Calculated properties

With r²SCAN+rVV10, we obtain for anatase-type TiO$_{2}$ ((112) film, 0% epitaxial strain, I41/amd structure) (remark: not checked against measurements) a share of O in the valence band edge of 0.97 and a share of Ti in the conduction band edge of 0.98.